DFT results

Q: What does RPBE at r2SCAN's lattice give for P on In's site in zinc-blende InP in F-43m (charge +1, Td symmetry) (remark: the structure changed as it relaxed; the cell may be too small)?
A: The mean distance from P to 4 P neighbours (for the defect's P, 64-site cell, one k-point) is 2.333 Å.